First-principles data

## regular Si-O bond near the interface of SiO$_2$ on the polar faces of Al$_{0.25}$Ga$_{0.75}$N, 1.6 Å into the amorphous SiO2 from interface 1, the metal face, (0001), of Al0.25Ga0.75N against SiO2, total charge 0, reaction: Si-O + H2O → Si-OH + H-O
HSE06 hybrid DFT results
remark: one path at one site in one model; the molecule starts bonded to another atom; may include a change elsewhere in the stack; not checked against measurements
E$_{IS}$ − E(site⁰) − E(H$_2$O, gas): -1.20 eV